Relaxed structures from a DFT study of O on C's site at the threading edge (a-type) dislocation in SiC (P63mc)

They can include metastable forms and reference structures, such as a clean host or a free molecule. Learned potentials proposed many of the starting structures, and made any amorphous part.

The defect in the dipole's cell (C239OSi240), relaxed in r2SCAN:
480
Lattice="13.9724 -16.1839 0.0157 16.7774 16.1839 -0.0009 0 0 10.0766" pbc="T T T"
Si 7.486 -5.982 0.006
Si 19.754 -5.718 0.013
Si 3.013 -3.273 0.009
Si 8.903 -3.332 0.01
Si 11.852 -3.198 0.009
Si 14.898 -3.14 0.008
Si 18.037 -3.035 0.011
Si 24.567 -3.039 0.016
Si 21.308 -2.873 0.015
Si 9.944 -0.521 0.007
Si 12.959 -0.444 0.007
Si 16.021 -0.384 0.012
Si 26.508 -0.4 0.016
Si 23.361 -0.291 0.041
Si 4.052 2.114 0.011
Si 7.646 2.103 0.022
Si 19.82 2.542 0.008
Si 22.563 2.512 0.02
Si 15.186 5.022 0.008
Si 18.199 5.095 0.009
Si 21.191 5.166 0.016
Si 13.462 7.645 0.036
Si 10.456 7.689 0
Si 16.708 7.671 0.034
Si 19.666 7.703 0.01
Si 22.729 7.667 0.006
Si 21.207 10.238 0.005
Si 18.187 10.343 0.013
Si 12.029 10.419 0.006
Si 15.143 10.503 0.033
Si 13.75 13.097 0.003
Si 16.816 13.06 0.006
Si 4.805 -0.774 0.078
Si 7.109 -0.801 0.111
Si 19.146 -0.254 0.106
C 14.854 -13.965 1.9
C 10.43 -11.253 1.89
C 13.5 -11.274 1.898
C 16.634 -11.307 1.907
C 8.994 -8.602 1.885
C 12.037 -8.606 1.893
C 15.118 -8.585 1.9
C 18.237 -8.552 1.906
C 21.334 -8.525 1.908
C 7.481 -6.016 1.878
C 10.499 -5.965 1.888
C 13.527 -5.905 1.896
C 16.615 -5.838 1.899
C 19.762 -5.699 1.911
C 22.891 -5.721 1.906
C 5.956 -3.479 1.85
C 8.901 -3.364 1.886
C 3.024 -3.272 1.889
C 11.844 -3.224 1.897
C 14.874 -3.166 1.899
C 24.624 -3.074 1.906
C 18.001 -3.046 1.906
C 21.369 -2.842 1.901
C 7.284 -0.756 1.938
C 4.673 -0.688 1.927
C 1.842 -0.497 1.875
C 10.019 -0.54 1.885
C 12.945 -0.453 1.89
C 15.929 -0.396 1.893
C 26.569 -0.417 1.9
C 29.608 -0.448 1.897
C 23.538 -0.315 1.898
C 18.859 -0.141 1.914
C 4.114 2.097 1.897
C 7.508 2.063 1.904
C 10.772 2.221 1.892
C 28.526 2.25 1.892
C 13.87 2.3 1.882
C 25.509 2.306 1.881
C 16.837 2.4 1.862
C 19.754 2.52 1.857
C 22.583 2.455 1.88
C 5.822 4.823 1.893
C 8.976 4.896 1.9
C 12.101 4.982 1.891
C 15.154 5.035 1.883
C 24.187 5.013 1.882
C 18.161 5.088 1.878
C 21.181 5.112 1.883
C 22.72 7.636 1.88
C 10.469 7.686 1.892
C 13.577 7.708 1.875
C 16.599 7.717 1.871
C 19.649 7.681 1.882
C 21.2 10.207 1.876
C 18.181 10.323 1.886
C 12.056 10.39 1.888
C 15.142 10.353 1.871
C 16.823 13.023 1.888
C 13.772 13.054 1.888
Si 13.218 -14.856 2.527
Si 11.922 -12.161 2.525
Si 15.022 -12.178 2.523
Si 10.5 -9.497 2.525
Si 13.567 -9.492 2.526
Si 16.674 -9.483 2.526
Si 19.788 -9.494 2.525
Si 9 -6.869 2.524
Si 5.951 -6.834 2.524
Si 12.029 -6.839 2.525
Si 15.096 -6.779 2.526
Si 18.218 -6.688 2.527
Si 21.319 -6.648 2.529
Si 4.454 -4.258 2.518
Si 7.455 -4.301 2.517
Si 10.418 -4.214 2.523
Si 13.408 -4.118 2.525
Si 16.507 -4.024 2.527
Si 26.127 -3.995 2.536
Si 22.935 -3.855 2.545
Si 19.724 -3.781 2.54
Si 5.972 -1.778 2.512
Si 8.719 -1.618 2.522
Si 3.193 -1.507 2.535
Si 11.558 -1.438 2.521
Si 14.535 -1.377 2.52
Si 17.62 -1.251 2.53
Si 24.934 -1.294 2.537
Si 28.02 -1.339 2.532
Si 5.727 0.968 2.469
Si 9.284 1.181 2.504
Si 2.379 1.258 2.505
Si 12.434 1.316 2.513
Si 15.47 1.378 2.512
Si 23.945 1.445 2.52
Si 26.933 1.356 2.527
Si 18.386 1.522 2.499
Si 4.213 3.919 2.5
Si 7.418 3.901 2.5
Si 10.585 4.019 2.51
Si 13.678 4.077 2.515
Si 16.701 4.138 2.513
Si 25.649 4.066 2.521
Si 19.698 4.22 2.526
Si 22.651 4.171 2.531
Si 8.918 6.733 2.516
Si 24.231 6.742 2.523
Si 12.015 6.774 2.518
Si 15.1 6.788 2.518
Si 18.145 6.811 2.522
Si 21.188 6.817 2.527
Si 19.676 9.402 2.526
Si 10.458 9.518 2.518
Si 13.57 9.493 2.517
Si 16.656 9.468 2.522
Si 18.276 12.078 2.525
Si 15.261 12.16 2.52
Si 17.073 14.811 2.518
Si 21.793 -0.938 2.613
Si 21.128 1.472 2.587
C 5.955 -1.866 4.329
C 13.263 -14.868 4.427
C 11.944 -12.172 4.421
C 15.04 -12.185 4.424
C 10.507 -9.506 4.416
C 13.575 -9.5 4.422
C 16.68 -9.488 4.428
C 19.794 -9.511 4.434
C 9.001 -6.878 4.408
C 12.027 -6.851 4.417
C 5.944 -6.838 4.404
C 15.091 -6.788 4.426
C 18.218 -6.703 4.434
C 21.327 -6.674 4.436
C 4.444 -4.285 4.389
C 7.454 -4.331 4.393
C 10.414 -4.241 4.406
C 13.386 -4.133 4.42
C 16.488 -4.033 4.431
C 26.164 -4.014 4.434
C 19.73 -3.808 4.444
C 8.75 -1.697 4.401
C 3.234 -1.53 4.409
C 11.522 -1.464 4.416
C 14.499 -1.395 4.416
C 28.066 -1.362 4.427
C 17.582 -1.269 4.418
C 24.978 -1.305 4.429
C 21.907 -1.23 4.407
C 5.662 1.054 4.415
C 9.257 1.181 4.422
C 2.413 1.258 4.417
C 12.376 1.31 4.418
C 26.976 1.344 4.421
C 15.401 1.372 4.414
C 23.969 1.418 4.41
C 18.302 1.579 4.393
C 21.082 1.643 4.396
C 4.217 3.927 4.411
C 7.413 3.874 4.415
C 10.577 4.013 4.414
C 13.657 4.074 4.413
C 25.663 4.054 4.416
C 16.668 4.154 4.408
C 22.662 4.195 4.408
C 19.653 4.284 4.401
C 8.924 6.718 4.418
C 24.234 6.747 4.409
C 12.036 6.772 4.418
C 15.092 6.803 4.409
C 18.113 6.837 4.405
C 21.177 6.829 4.404
C 19.664 9.396 4.401
C 10.487 9.484 4.42
C 13.596 9.477 4.411
C 16.645 9.462 4.406
C 15.284 12.13 4.412
C 18.288 12.064 4.403
C 17.119 14.786 4.413
C 22.982 -3.948 4.451
Si 14.878 -13.968 5.047
Si 10.436 -11.268 5.045
Si 13.51 -11.281 5.044
Si 16.637 -11.308 5.04
Si 8.998 -8.613 5.044
Si 12.039 -8.617 5.044
Si 15.118 -8.589 5.044
Si 18.236 -8.557 5.044
Si 21.328 -8.532 5.045
Si 7.482 -6.036 5.043
Si 10.497 -5.984 5.044
Si 13.519 -5.913 5.044
Si 16.61 -5.837 5.046
Si 19.759 -5.701 5.04
Si 22.903 -5.749 5.047
Si 5.956 -3.523 5.047
Si 8.896 -3.422 5.049
Si 3.054 -3.282 5.035
Si 11.821 -3.242 5.043
Si 14.851 -3.171 5.042
Si 24.632 -3.067 5.046
Si 17.993 -3.029 5.045
Si 21.43 -2.881 5.046
Si 4.792 -0.699 5.002
Si 12.906 -0.475 5.045
Si 15.922 -0.403 5.039
Si 26.59 -0.424 5.045
Si 23.461 -0.342 5.023
Si 18.954 -0.094 4.964
Si 7.5 2.02 5.038
Si 4.112 2.115 5.022
Si 10.75 2.206 5.036
Si 28.546 2.239 5.047
Si 13.843 2.27 5.039
Si 25.504 2.279 5.046
Si 16.806 2.381 5.047
Si 22.558 2.424 5.026
Si 19.715 2.54 5.03
Si 5.819 4.815 5.03
Si 8.966 4.871 5.026
Si 12.092 4.955 5.03
Si 15.145 5.013 5.032
Si 24.191 5.002 5.043
Si 18.146 5.087 5.036
Si 21.177 5.094 5.033
Si 22.722 7.624 5.042
Si 10.463 7.67 5.03
Si 13.563 7.692 5.021
Si 16.612 7.706 5.023
Si 19.657 7.671 5.037
Si 21.205 10.194 5.041
Si 18.198 10.321 5.033
Si 12.057 10.391 5.03
Si 15.151 10.37 5.022
Si 16.857 13.025 5.035
Si 13.793 13.062 5.031
Si 7.266 -1.021 5.098
Si 9.961 -0.562 5.063
Si 1.918 -0.501 5.057
Si 29.657 -0.451 5.053
C 14.869 -13.966 6.941
C 10.439 -11.251 6.931
C 13.505 -11.27 6.934
C 16.63 -11.303 6.936
C 9.004 -8.584 6.925
C 12.039 -8.598 6.931
C 15.117 -8.583 6.937
C 18.237 -8.566 6.943
C 21.336 -8.537 6.945
C 7.484 -6.003 6.918
C 10.494 -5.948 6.926
C 13.52 -5.896 6.934
C 16.614 -5.841 6.943
C 19.755 -5.727 6.944
C 5.952 -3.501 6.909
C 8.869 -3.35 6.915
C 3.041 -3.282 6.905
C 11.813 -3.217 6.927
C 14.858 -3.161 6.934
C 18.002 -3.06 6.945
C 24.605 -3.062 6.947
C 5.131 -0.784 6.876
C 6.77 -0.808 6.89
C 2.037 -0.51 6.939
C 9.802 -0.545 6.941
C 12.865 -0.462 6.932
C 29.684 -0.453 6.942
C 15.905 -0.408 6.925
C 26.608 -0.423 6.936
C 18.94 -0.3 6.863
C 23.56 -0.337 6.915
C 4.11 2.117 6.926
C 7.585 2.094 6.935
C 10.792 2.235 6.932
C 28.545 2.246 6.936
C 13.869 2.296 6.929
C 25.52 2.298 6.932
C 16.857 2.366 6.929
C 22.627 2.537 6.898
C 19.735 2.579 6.905
C 5.832 4.804 6.931
C 8.994 4.908 6.922
C 12.109 4.991 6.925
C 15.16 5.033 6.924
C 24.206 5.047 6.923
C 18.153 5.117 6.918
C 21.18 5.164 6.905
C 10.474 7.688 6.929
C 13.572 7.71 6.946
C 16.611 7.725 6.939
C 19.644 7.703 6.915
C 22.723 7.663 6.918
C 21.197 10.218 6.914
C 18.184 10.334 6.917
C 12.056 10.399 6.929
C 15.148 10.379 6.944
C 16.847 13.029 6.92
C 13.784 13.061 6.924
C 22.884 -5.731 6.951
C 21.32 -2.866 6.959
Si 15.1 8.612 7.433
Si 4.582 -2.492 7.546
Si 17.316 0.584 7.549
Si 22.326 0.838 7.549
Si 20.113 0.884 7.547
Si 13.616 5.902 7.546
Si 12.007 8.61 7.544
Si 18.158 8.593 7.549
Si 13.62 11.295 7.544
Si 16.718 11.27 7.547
Si 16.523 -13.104 7.569
Si 13.356 -13.047 7.567
Si 11.988 -10.37 7.565
Si 15.082 -10.384 7.564
Si 18.228 -10.419 7.566
Si 8.96 -10.323 7.566
Si 7.49 -7.72 7.564
Si 10.52 -7.706 7.565
Si 13.566 -7.687 7.564
Si 16.662 -7.659 7.565
Si 19.776 -7.59 7.564
Si 22.871 -7.571 7.567
Si 5.961 -5.186 7.564
Si 8.964 -5.098 7.568
Si 11.968 -5.004 7.563
Si 15.024 -4.958 7.564
Si 18.135 -4.868 7.564
Si 24.478 -4.85 7.566
Si 21.31 -4.746 7.569
Si 7.343 -2.546 7.57
Si 10.247 -2.329 7.564
Si 13.258 -2.255 7.561
Si 16.333 -2.191 7.561
Si 26.249 -2.187 7.563
Si 23.068 -2.069 7.57
Si 19.511 -2.039 7.551
Si 3.76 0.345 7.567
Si 8.088 0.339 7.585
Si 0.563 0.45 7.56
Si 11.235 0.452 7.567
Si 14.3 0.508 7.563
Si 25.154 0.533 7.564
Si 28.208 0.481 7.568
Si 5.84 2.934 7.568
Si 9.124 3.096 7.556
Si 12.28 3.188 7.555
Si 15.322 3.241 7.561
Si 27.068 3.168 7.565
Si 24.12 3.311 7.563
Si 18.253 3.373 7.563
Si 21.192 3.461 7.556
Si 7.386 5.786 7.551
Si 10.516 5.865 7.55
Si 22.715 5.943 7.563
Si 16.644 5.952 7.551
Si 19.664 5.978 7.559
Si 21.194 8.503 7.558
Si 19.738 11.16 7.555
Si 18.429 13.906 7.554
Si 15.38 13.966 7.551
C 8.949 -10.314 9.448
C 7.487 -7.701 9.444
C 5.959 -5.154 9.436
C 4.521 -2.481 9.429
C 7.397 -2.503 9.436
C 3.567 0.369 9.435
C 8.279 0.38 9.442
C 11.337 0.484 9.449
C 17.436 0.613 9.436
C 22.041 0.84 9.444
C 20.405 0.872 9.44
C 15.357 3.279 9.442
C 24.092 3.315 9.437
C 18.29 3.388 9.429
C 21.198 3.512 9.423
C 13.641 5.943 9.445
C 16.637 5.988 9.439
C 19.66 6.005 9.44
C 22.716 5.966 9.44
C 21.187 8.52 9.441
C 12.042 8.615 9.448
O 15.119 8.618 9.445
C 18.119 8.605 9.441
C 19.713 11.161 9.446
C 13.624 11.267 9.444
C 16.687 11.254 9.446
C 18.374 13.907 9.446
C 15.338 13.964 9.448
C 14.441 -15.725 9.459
C 16.496 -13.097 9.472
C 13.324 -13.037 9.462
C 11.977 -10.36 9.457
C 15.074 -10.378 9.466
C 18.23 -10.424 9.473
C 10.52 -7.696 9.453
C 13.568 -7.677 9.461
C 16.666 -7.657 9.467
C 19.78 -7.588 9.473
C 22.885 -7.571 9.473
C 8.977 -5.078 9.451
C 11.981 -4.986 9.459
C 15.039 -4.947 9.462
C 18.147 -4.865 9.468
C 24.482 -4.856 9.468
C 21.315 -4.758 9.477
C 10.294 -2.301 9.454
C 13.303 -2.234 9.459
C 16.378 -2.178 9.464
C 26.217 -2.194 9.466
C 23.033 -2.081 9.475
C 19.566 -2.047 9.483
C 14.38 0.537 9.452
C 25.047 0.548 9.457
C 28.136 0.488 9.46
C 5.844 2.892 9.466
C 9.156 3.116 9.463
C 12.319 3.22 9.453
C 27.04 3.183 9.451
C 7.39 5.786 9.459
C 10.532 5.881 9.457
Si 14.819 -13.956 10.086
Si 13.485 -11.261 10.084
Si 16.613 -11.296 10.087
Si 10.418 -11.241 10.083
Si 8.996 -8.58 10.083
Si 12.035 -8.59 10.083
Si 15.114 -8.573 10.083
Si 18.235 -8.558 10.084
Si 21.329 -8.528 10.087
Si 10.503 -5.941 10.083
Si 13.533 -5.882 10.082
Si 16.626 -5.826 10.082
Si 22.871 -5.713 10.089
Si 5.955 -3.437 10.066
Si 1.909 -0.492 10.07
Si 29.602 -0.431 10.089
Si 10.846 2.245 10.078
Si 13.934 2.302 10.075
Si 25.464 2.311 10.081
Si 28.492 2.258 10.084
Si 16.933 2.364 10.069
Si 5.828 4.805 10.07
Si 9.001 4.917 10.077
Si 12.112 4.989 10.078
Si 24.185 5.037 10.084

The defect in the dipole's cell (C239OSi240, charge +1, net moment 1 μB), relaxed in r2SCAN:
480
Lattice="13.9724 -16.1839 0.0157 16.7774 16.1839 -0.0009 0 0 10.0766" pbc="T T T"
Si 19.752 -5.73 0.015
Si 3.007 -3.274 0.005
Si 8.899 -3.33 0.009
Si 11.846 -3.202 0.008
Si 24.577 -3.051 0.014
Si 21.312 -2.88 0.014
Si 9.942 -0.522 0.006
Si 26.507 -0.41 0.016
Si 19.129 -0.275 0.011
Si 23.359 -0.301 0.035
Si 4.052 2.11 0.011
Si 7.652 2.102 0.023
Si 9.013 4.919 0.002
Si 16.812 13.042 0.001
Si 13.749 13.075 -0.001
Si 4.803 -0.775 0.076
Si 7.108 -0.8 0.11
C 5.955 -3.477 1.848
C 18.761 -0.13 1.811
C 14.847 -13.967 1.9
C 10.43 -11.253 1.889
C 13.497 -11.278 1.898
C 16.632 -11.31 1.909
C 8.998 -8.599 1.882
C 12.037 -8.608 1.892
C 15.116 -8.591 1.901
C 18.237 -8.556 1.908
C 21.334 -8.524 1.912
C 7.482 -6.013 1.875
C 10.501 -5.965 1.887
C 13.526 -5.909 1.895
C 16.612 -5.849 1.899
C 19.759 -5.7 1.915
C 22.884 -5.712 1.911
C 8.902 -3.363 1.884
C 3.02 -3.27 1.887
C 11.846 -3.226 1.896
C 14.876 -3.171 1.898
C 17.996 -3.062 1.904
C 24.616 -3.068 1.908
C 21.349 -2.814 1.913
C 7.287 -0.755 1.938
C 4.672 -0.686 1.926
C 1.835 -0.496 1.875
C 10.026 -0.542 1.885
C 12.959 -0.458 1.887
C 15.946 -0.398 1.887
C 26.544 -0.416 1.904
C 29.594 -0.447 1.899
C 23.487 -0.309 1.916
C 4.113 2.097 1.897
C 7.514 2.063 1.905
C 10.783 2.217 1.893
C 28.516 2.248 1.894
C 13.887 2.295 1.881
C 25.501 2.309 1.883
C 16.852 2.401 1.863
C 19.766 2.534 1.876
C 22.588 2.473 1.884
C 5.824 4.822 1.895
C 8.982 4.895 1.902
C 12.108 4.978 1.89
C 15.165 5.033 1.88
C 24.195 5.02 1.874
C 18.171 5.088 1.869
C 21.188 5.125 1.874
C 22.725 7.642 1.875
C 10.467 7.689 1.894
C 13.567 7.698 1.886
C 16.617 7.708 1.88
C 19.654 7.684 1.876
C 21.2 10.21 1.873
C 18.177 10.324 1.881
C 12.055 10.392 1.889
C 15.14 10.372 1.885
C 16.817 13.027 1.887
C 13.765 13.06 1.889
Si 13.214 -14.863 2.527
Si 11.923 -12.164 2.525
Si 15.022 -12.184 2.524
Si 10.501 -9.494 2.524
Si 13.566 -9.497 2.526
Si 16.674 -9.491 2.527
Si 19.793 -9.5 2.527
Si 8.999 -6.862 2.522
Si 5.947 -6.822 2.52
Si 12.026 -6.841 2.525
Si 15.09 -6.791 2.526
Si 18.215 -6.702 2.53
Si 21.323 -6.655 2.533
Si 4.447 -4.254 2.514
Si 7.452 -4.296 2.515
Si 10.415 -4.213 2.522
Si 13.401 -4.125 2.525
Si 16.494 -4.049 2.527
Si 26.136 -4.004 2.535
Si 22.947 -3.864 2.545
Si 19.712 -3.808 2.545
Si 5.971 -1.777 2.511
Si 8.72 -1.617 2.522
Si 3.188 -1.508 2.533
Si 11.559 -1.44 2.52
Si 14.532 -1.386 2.517
Si 17.587 -1.303 2.519
Si 24.923 -1.299 2.538
Si 28.01 -1.35 2.532
Si 5.725 0.968 2.47
Si 9.29 1.182 2.505
Si 2.375 1.253 2.506
Si 12.441 1.318 2.511
Si 15.471 1.383 2.506
Si 23.955 1.447 2.513
Si 26.931 1.352 2.525
Si 18.38 1.547 2.481
Si 21.15 1.514 2.499
Si 4.215 3.915 2.502
Si 7.426 3.901 2.501
Si 10.597 4.023 2.51
Si 13.685 4.089 2.511
Si 25.655 4.074 2.519
Si 16.702 4.159 2.505
Si 22.66 4.216 2.512
Si 19.698 4.264 2.507
Si 8.929 6.735 2.517
Si 12.034 6.785 2.516
Si 15.103 6.808 2.515
Si 18.135 6.832 2.513
Si 21.184 6.844 2.518
Si 24.235 6.76 2.517
Si 19.665 9.411 2.519
Si 10.472 9.518 2.519
Si 13.586 9.485 2.517
Si 16.642 9.466 2.518
Si 15.258 12.144 2.519
Si 18.267 12.075 2.52
Si 17.065 14.802 2.516
Si 21.779 -0.956 2.643
C 5.953 -1.865 4.328
O 21.168 1.914 4.329
C 13.251 -14.868 4.427
C 11.939 -12.174 4.421
C 15.037 -12.188 4.425
C 10.505 -9.506 4.415
C 13.572 -9.504 4.422
C 16.679 -9.494 4.43
C 19.795 -9.514 4.436
C 9.001 -6.873 4.405
C 12.024 -6.854 4.416
C 5.944 -6.83 4.4
C 15.087 -6.797 4.426
C 18.215 -6.71 4.437
C 21.325 -6.671 4.44
C 4.441 -4.282 4.386
C 7.453 -4.327 4.391
C 10.411 -4.239 4.405
C 13.383 -4.138 4.419
C 16.48 -4.051 4.431
C 26.153 -4.007 4.436
C 19.718 -3.815 4.449
C 8.747 -1.693 4.402
C 3.229 -1.53 4.407
C 11.523 -1.466 4.414
C 14.5 -1.405 4.412
C 28.045 -1.358 4.427
C 17.581 -1.31 4.406
C 24.932 -1.294 4.431
C 5.665 1.052 4.415
C 9.27 1.18 4.422
C 2.408 1.257 4.417
C 12.405 1.306 4.416
C 26.95 1.344 4.42
C 15.457 1.364 4.408
C 23.911 1.429 4.406
C 18.443 1.505 4.387
C 4.218 3.924 4.412
C 7.417 3.873 4.416
C 10.586 4.01 4.414
C 13.674 4.07 4.411
C 16.704 4.129 4.404
C 25.658 4.057 4.415
C 22.67 4.235 4.395
C 19.683 4.274 4.39
C 8.924 6.717 4.42
C 12.032 6.77 4.416
C 15.103 6.791 4.409
C 18.128 6.826 4.399
C 21.179 6.843 4.396
C 24.237 6.761 4.403
C 19.662 9.401 4.397
C 10.477 9.499 4.423
C 13.593 9.476 4.415
C 16.646 9.458 4.406
C 15.279 12.136 4.411
C 18.283 12.065 4.4
C 17.11 14.787 4.412
C 22.956 -3.902 4.453
C 21.749 -1.111 4.48
Si 14.875 -13.973 5.048
Si 10.443 -11.264 5.045
Si 13.511 -11.286 5.045
Si 16.638 -11.316 5.041
Si 9.003 -8.601 5.043
Si 12.04 -8.618 5.044
Si 15.117 -8.599 5.045
Si 18.237 -8.571 5.047
Si 21.333 -8.541 5.049
Si 7.48 -6.028 5.041
Si 10.495 -5.98 5.043
Si 13.516 -5.921 5.044
Si 16.604 -5.858 5.048
Si 19.759 -5.725 5.048
Si 5.95 -3.521 5.046
Si 8.891 -3.418 5.048
Si 3.044 -3.284 5.034
Si 11.816 -3.244 5.043
Si 14.843 -3.185 5.044
Si 4.785 -0.704 5.002
Si 12.896 -0.474 5.047
Si 15.891 -0.405 5.043
Si 7.503 2.022 5.039
Si 4.111 2.111 5.023
Si 10.759 2.211 5.038
Si 28.542 2.238 5.049
Si 13.86 2.281 5.039
Si 16.854 2.37 5.045
Si 22.642 2.539 5.034
Si 19.734 2.59 5.035
Si 5.823 4.809 5.032
Si 8.972 4.87 5.028
Si 12.096 4.965 5.033
Si 15.156 5.016 5.035
Si 24.213 5.036 5.043
Si 18.154 5.1 5.038
Si 21.186 5.138 5.037
Si 22.723 7.642 5.039
Si 10.468 7.67 5.034
Si 13.566 7.689 5.035
Si 16.614 7.707 5.035
Si 19.65 7.685 5.036
Si 21.196 10.2 5.038
Si 18.185 10.321 5.035
Si 12.065 10.385 5.038
Si 15.151 10.368 5.037
Si 16.848 13.02 5.037
Si 13.796 13.056 5.037
Si 22.898 -5.741 5.052
Si 17.985 -3.082 5.051
Si 24.635 -3.071 5.055
Si 21.397 -2.88 5.063
Si 7.259 -1.013 5.096
Si 9.957 -0.56 5.064
Si 1.911 -0.504 5.057
Si 29.65 -0.455 5.055
Si 26.581 -0.425 5.051
Si 23.442 -0.332 5.053
Si 18.848 -0.189 5.068
Si 25.506 2.29 5.051
C 14.864 -13.969 6.942
C 10.437 -11.251 6.93
C 13.502 -11.274 6.934
C 16.629 -11.307 6.937
C 9.004 -8.582 6.922
C 12.038 -8.6 6.931
C 15.115 -8.589 6.938
C 18.236 -8.573 6.946
C 21.335 -8.541 6.948
C 7.484 -5.999 6.915
C 10.492 -5.948 6.925
C 13.518 -5.901 6.934
C 16.61 -5.851 6.944
C 19.752 -5.734 6.95
C 5.951 -3.499 6.906
C 3.039 -3.281 6.904
C 8.867 -3.349 6.914
C 11.811 -3.221 6.926
C 14.855 -3.17 6.933
C 17.997 -3.076 6.945
C 5.129 -0.784 6.876
C 6.768 -0.806 6.89
C 2.034 -0.51 6.939
C 9.803 -0.547 6.941
C 12.867 -0.469 6.932
C 29.678 -0.453 6.942
C 15.906 -0.42 6.923
C 26.6 -0.423 6.94
C 18.934 -0.323 6.905
C 23.557 -0.338 6.928
C 4.109 2.115 6.927
C 7.589 2.093 6.936
C 10.803 2.23 6.933
C 28.537 2.243 6.936
C 13.889 2.288 6.927
C 25.51 2.296 6.933
C 16.89 2.351 6.92
C 22.612 2.533 6.875
C 19.778 2.558 6.872
C 5.833 4.801 6.933
C 8.999 4.905 6.924
C 12.116 4.985 6.925
C 15.176 5.025 6.921
C 18.171 5.105 6.914
C 24.205 5.05 6.92
C 21.186 5.172 6.902
C 10.472 7.688 6.93
C 13.572 7.702 6.926
C 16.619 7.719 6.918
C 19.649 7.707 6.911
C 22.725 7.67 6.913
C 21.196 10.222 6.911
C 18.182 10.335 6.914
C 12.055 10.398 6.932
C 15.148 10.381 6.924
C 16.846 13.03 6.92
C 13.779 13.064 6.926
C 22.879 -5.724 6.955
C 24.598 -3.062 6.953
C 21.307 -2.864 6.968
Si 4.577 -2.493 7.545
Si 13.356 -13.051 7.568
Si 16.523 -13.11 7.57
Si 11.991 -10.371 7.565
Si 15.083 -10.392 7.566
Si 18.23 -10.429 7.568
Si 8.967 -10.315 7.565
Si 7.491 -7.711 7.562
Si 10.522 -7.704 7.564
Si 13.566 -7.693 7.564
Si 16.66 -7.673 7.567
Si 19.777 -7.605 7.569
Si 22.877 -7.579 7.572
Si 5.956 -5.181 7.563
Si 8.961 -5.094 7.567
Si 11.965 -5.006 7.563
Si 15.019 -4.97 7.564
Si 18.13 -4.892 7.566
Si 24.489 -4.862 7.571
Si 21.31 -4.763 7.577
Si 7.339 -2.544 7.569
Si 10.242 -2.329 7.564
Si 13.251 -2.26 7.561
Si 16.324 -2.209 7.561
Si 26.256 -2.195 7.571
Si 19.512 -2.086 7.561
Si 23.074 -2.084 7.579
Si 3.756 0.341 7.567
Si 8.085 0.339 7.586
Si 0.56 0.444 7.561
Si 11.23 0.452 7.568
Si 14.289 0.508 7.563
Si 25.162 0.528 7.573
Si 28.21 0.475 7.572
Si 17.291 0.584 7.558
Si 22.336 0.83 7.555
Si 20.121 0.869 7.55
Si 5.841 2.93 7.57
Si 9.129 3.096 7.557
Si 12.284 3.193 7.557
Si 27.072 3.17 7.567
Si 15.33 3.252 7.556
Si 24.127 3.319 7.556
Si 18.271 3.375 7.55
Si 21.202 3.484 7.557
Si 7.391 5.78 7.555
Si 10.524 5.866 7.554
Si 13.62 5.917 7.554
Si 16.649 5.969 7.556
Si 19.663 5.997 7.559
Si 22.72 5.961 7.562
Si 21.191 8.513 7.558
Si 12.024 8.599 7.555
Si 15.101 8.611 7.555
Si 18.144 8.594 7.555
Si 19.727 11.16 7.555
Si 13.636 11.285 7.556
Si 16.704 11.263 7.555
Si 18.422 13.901 7.555
Si 15.381 13.958 7.555
C 8.953 -10.312 9.446
C 7.492 -7.698 9.441
C 5.96 -5.152 9.434
C 8.978 -5.077 9.449
C 4.52 -2.479 9.428
C 7.397 -2.502 9.435
C 3.565 0.369 9.435
C 8.284 0.378 9.443
C 11.342 0.476 9.449
C 17.429 0.602 9.434
C 22.042 0.848 9.444
C 20.407 0.879 9.438
C 15.373 3.267 9.439
C 24.09 3.317 9.431
C 18.312 3.374 9.422
C 21.204 3.518 9.42
C 13.636 5.927 9.449
C 16.664 5.971 9.44
C 19.668 6.007 9.435
C 22.721 5.971 9.436
C 21.196 8.521 9.439
C 15.101 8.617 9.448
C 18.142 8.598 9.442
C 19.714 11.163 9.444
C 16.688 11.271 9.448
C 18.372 13.912 9.446
C 15.333 13.966 9.45
C 14.434 -15.726 9.46
C 16.493 -13.1 9.473
C 13.318 -13.041 9.463
C 11.976 -10.363 9.457
C 15.071 -10.383 9.467
C 18.23 -10.427 9.475
C 10.522 -7.696 9.451
C 13.567 -7.682 9.461
C 16.664 -7.664 9.468
C 19.776 -7.591 9.477
C 22.878 -7.569 9.477
C 11.981 -4.989 9.458
C 15.037 -4.954 9.462
C 18.142 -4.874 9.469
C 24.477 -4.853 9.472
C 21.309 -4.753 9.487
C 10.295 -2.304 9.453
C 13.304 -2.241 9.458
C 16.375 -2.187 9.463
C 26.209 -2.186 9.471
C 19.557 -2.061 9.479
C 23.025 -2.079 9.482
C 14.385 0.527 9.451
C 25.035 0.548 9.467
C 28.126 0.487 9.463
C 5.847 2.89 9.468
C 9.164 3.113 9.465
C 12.327 3.209 9.454
C 27.034 3.182 9.452
C 7.393 5.784 9.462
C 10.537 5.879 9.459
C 12.024 8.607 9.454
C 13.619 11.293 9.452
Si 14.817 -13.963 10.087
Si 13.484 -11.266 10.085
Si 16.614 -11.302 10.088
Si 10.421 -11.24 10.082
Si 8.998 -8.573 10.08
Si 12.034 -8.591 10.082
Si 15.111 -8.582 10.084
Si 18.235 -8.567 10.086
Si 21.335 -8.531 10.09
Si 7.484 -5.976 10.08
Si 10.501 -5.94 10.082
Si 13.528 -5.889 10.082
Si 16.619 -5.841 10.082
Si 22.88 -5.719 10.089
Si 5.952 -3.435 10.064
Si 14.888 -3.153 10.082
Si 18.023 -3.058 10.081
Si 1.904 -0.498 10.069
Si 12.953 -0.45 10.079
Si 16.003 -0.396 10.076
Si 29.598 -0.443 10.089
Si 10.853 2.244 10.078
Si 13.936 2.305 10.071
Si 25.468 2.31 10.077
Si 28.492 2.252 10.084
Si 16.932 2.373 10.058
Si 22.57 2.524 10.08
Si 19.826 2.553 10.072
Si 5.833 4.801 10.072
Si 12.134 4.999 10.074
Si 15.191 5.042 10.07
Si 18.192 5.112 10.069
Si 24.19 5.051 10.074
Si 21.191 5.19 10.079
Si 10.477 7.698 10.074
Si 13.575 7.714 10.073
Si 16.623 7.726 10.074
Si 19.654 7.722 10.076
Si 22.73 7.682 10.077
Si 21.201 10.243 10.077
Si 18.173 10.34 10.076
Si 12.048 10.408 10.073
Si 15.137 10.39 10.074
